At the HSE06 level, Zr5O6S4 (I4/mmm, tetragonal) shows a magnetization M of 0.0 μB/atom. According to HSE06, AgIn7Ga24O48 (P1) has a magnetization M of 0.0 μB/atom. At the r2SCAN level, Ir15Ga16 (Cmmm) shows a magnetization M of 0.0 μB/atom. According to r2SCAN+rVV10, AgGaTeSe (I2_12_12_1, orthorhombic) has a magnetization M of 0.0 μB/atom.